At the LAK level, titanium zinc antimonide (TiZn5Sb) in #123 shows a density of states within about 0.2 eV of the Fermi level of 0.526 states/eV per atom.
According to MACE-MPA-0 (machine-learned potential), Al2Sn2SeS3 in Fmm2 has a volume of 25 Å³ per atom.